crystal	symmetry	theory	result
EuCeF$_6$	Fm-3m	HSE06 hybrid DFT	calculated E$_g$^dir 0.11 eV
Ti3Ru2	P4/mmm	r2SCAN meta-GGA	unscreened free-electron (Drude) plasma energy 3.51 eV; smallest principal value of unscreened ħω_p 2.64 eV; lowest volume plasmon energy E$_p$ 10.43 eV; solar energy absorption of an opaque layer 43 %; T$_{lum}$ (film thickness 10 nm) 12 %; bandwidth of hyperbolic dispersion 0.00 eV
Fe$_2$Sr$_3$O$_5$	Immm	r2SCAN+U	stiffness matrix element C$_{11}$ 151 GPa; stiffness matrix element C$_{12}$ 48.4 GPa; stiffness matrix element C$_{13}$ 47.8 GPa; stiffness matrix element C$_{22}$ 221 GPa; stiffness matrix element C$_{23}$ 115 GPa; stiffness matrix element C$_{33}$ 221 GPa
Sn$_6$Pd$_6$Ca	Immm	r2SCAN meta-GGA	small-sphere absorption in water over the 400–700 nm range 16 μm²/μm³; small-sphere absorption in water over the 700–1350 nm range 4.9 μm²/μm³
ZnSrSbBr	R-3m	r2SCAN+rVV10	V$_{zz}$ at the Br nucleus -1.99 ×10²¹ V/m²; EFG asymmetry (Br) 0.00; Br quadrupolar coupling magnitude 14.8 MHz; maximum bromine nuclear quadrupole resonance (NQR) frequency 7.42 MHz
TcLaSrN$_4$	P2$_1$/m	r2SCAN meta-GGA	La quadrupolar coupling magnitude 63.7 MHz; maximum lanthanum nuclear quadrupole resonance (NQR) frequency 12.2 MHz; V$_{zz}$ at the Tc nucleus -6.30 ×10²¹ V/m²; EFG asymmetry (Tc) 0.04; Tc quadrupolar coupling magnitude 19.6 MHz; maximum technetium nuclear quadrupole resonance (NQR) frequency 3.27 MHz
W$_3$V$_8$Nb	P3m1	r2SCAN meta-GGA	interband part of Im ε(ω) at a photon energy of 3 eV 21; interband part of Im ε(ω) at a photon energy of 5 eV 18
CmNbO4	P2/c	r2SCAN meta-GGA	valence-band separation E$_{v1}$ − E$_{v2}$ within the VBM spin channel 0.00 eV
AlTiY$_2$N	P4/mmm	r2SCAN meta-GGA	ρλ along the worst axis 45.2 ×10⁻¹⁶ Ω m²; transport spin polarization P$_t$ -21 %
HfSe$_2$S	P2$_1$/m	HSE06 hybrid DFT	calculated bandgap energy 1.1 eV
Y$_4$La$_3$S$_8$	C2/m	r2SCAN meta-GGA	stiffness matrix element C$_{44}$ 28.9 GPa; stiffness matrix element C$_{55}$ 30.1 GPa; stiffness matrix element C$_{66}$ 30.8 GPa; stiffness matrix element C$_{15}$ -0.8 GPa; stiffness matrix element C$_{25}$ 0.3 GPa; stiffness matrix element C$_{35}$ 0.3 GPa
Sc3Pd2Ga3	P-62m	r2SCAN meta-GGA	R(450 nm) 49 %; R(550 nm) 56 %; R(633 nm) 58 %; R(650 nm) 59 %
GaAuAg$_2$Y$_4$	R-3m	r2SCAN meta-GGA	unscreened free-electron (Drude) plasma energy 3.76 eV; smallest principal value of unscreened ħω_p 3.66 eV; lowest volume plasmon energy E$_p$ 11.83 eV; solar energy absorption of an opaque layer 46 %; T$_{lum}$ (film thickness 10 nm) 37 %; bandwidth of hyperbolic dispersion 0.00 eV
CsCaCrCl6	P312	r2SCAN+U+rVV10	formation energy from the elements -2.0 eV atom⁻¹
C$_2$H$_8$AgClN$_2$O$_4$	P2$_1$/c	r2SCAN+rVV10	dE_g/dP -18.0 meV/GPa; calculated derivative of the band gap with respect to ln V 0.40 eV; calculated a$_V$ (lowest direct gap) 0.05 eV; B 22.1 GPa
Nb$_5$Ta$_2$Ti$_2$	P-1	r2SCAN meta-GGA	ρλ along the worst axis 9.36 ×10⁻¹⁶ Ω m²
SnMgHo	I4/mmm	r2SCAN meta-GGA	Drude plasma energy ħΩ_p 3.06 eV; Fermi velocity v$_F$ (rms) 5.27 ×10⁵ m/s; product of resistivity and mean free path 28.9 ×10⁻¹⁶ Ω m²; smallest intraband plasma frequency 2.12 eV; largest principal value of ω$_p$ 3.44 eV; best-axis ρλ 23.3 ×10⁻¹⁶ Ω m²
Cd2EuAs2	P-3m1	r2SCAN+rVV10	magnetic moment on the europium atom 6.85 Bohr magnetons
ordered Nb$_3$Sn$_{0.75}$Ge$_{0.25}$	Pmmm	r2SCAN meta-GGA	unscreened free-electron (Drude) plasma energy 2.97 eV; smallest principal value of unscreened ħω_p 2.90 eV; lowest volume plasmon energy E$_p$ 19.44 eV; solar energy absorption of an opaque layer 40 %; T$_{lum}$ (film thickness 10 nm) 18 %; bandwidth of hyperbolic dispersion 0.00 eV
Au$_2$RhCoLa$_8$	P2/m	r2SCAN meta-GGA	density of electronic states at ε$_F$ 1.09 per eV per atom
VAgTeO$_6$	P-31c	r2SCAN meta-GGA	CBM effective mass 0.92 m0
hexagonal MgRbF$_3$	P6$_3$/mmc	r2SCAN meta-GGA	stiffness matrix element C$_{11}$ 116 GPa; stiffness matrix element C$_{12}$ 38.1 GPa; stiffness matrix element C$_{13}$ 36.5 GPa; stiffness matrix element C$_{33}$ 133 GPa; stiffness matrix element C$_{44}$ 37.8 GPa
CrPbIO$_6$	P312	r2SCAN shifted to the HSE06 gap	static refractive index n(0) 2.08; high-frequency dielectric constant 4.31; real part of the complex refractive index at 589 nm 2.15; long-wavelength refractive-index anisotropy 0.070; birefringence at a wavelength of 589 nm 0.089; Abbe number V$_d$ 20
Al$_9$Ni$_3$Sc	R32	r2SCAN meta-GGA	formation energy from the elements -0.5 eV atom⁻¹